Calculated properties

[revTPSS] CoNiAl2 in P4/mmm: D(E) averaged from about 0.4 eV below to about 0.4 eV above EF = 0.442 states/eV per atom, spin polarisation near the Fermi level = 3.98 %, maximum local spin moment = 0.686 Bohr magnetons